When Li$_2$CuRh$_3$S$_6$ (R$\bar{3}$) is calculated with r2SCAN (remark: doubtful: the cell and its end members may not have kept one structure), the excess enthalpy over a mechanical mixture of P$\bar{3}$m1 LiRhS$_2$ and P$\bar{3}$m1 CuRhS$_2$ is 2.593 meV atom⁻¹.
When LiCu2Rh3S6 (R-3) is calculated with PBEsol (remark: doubtful: the cell and its end members may not have kept one structure), the excess enthalpy over a mechanical mixture of P$\bar{3}$m1 LiRhS$_2$ and P$\bar{3}$m1 CuRhS$_2$ is 3.954 meV atom⁻¹.